Computed values

crystal & case & functional & remark & result \\
\hline
Rh(MeCp) adsorbed on Rh(211) & - & rev-vdW-DF2 & this method missed its lab check & formation energy relative to Rh(s), CH$_{4}$(g) and H$_{2}$(g) 4.17 eV \\
Ru(0001), with a quarter layer of O in hcp hollows (2×2) & Ru atom (in C7H9Ru; bonded to 5 C, and to O and 4 Ru of the surface) of the adsorbed product of the step Ru(EtCp)2 → Ru(EtCp)* + EtCp*, coverage 0.99 per nm² & r²SCAN on r²SCAN+rVV10 geometries & the product may have lower forms & ground-state partial charge on Ru from Bader analysis 0.47 e; Bader charge of Ru with the core hole (hole charge included) 0.14 e; ΔN$_{Bader}$ of the adsorbate (core-hole state minus ground state, overestimates charge transfer) 1.14 \\